Simulation summary

When Au substituting for Si at the Σ5 (310)[001] symmetric tilt grain boundary in diamond-cubic Si (substituting on the most open Si site, charge 0, one solute atom per 0.94 nm²) is calculated with r²SCAN (remark: not checked against measurements), the segregation energy ΔE_seg from a bulk Si substitutional site (negative if bound) is -0.31 eV.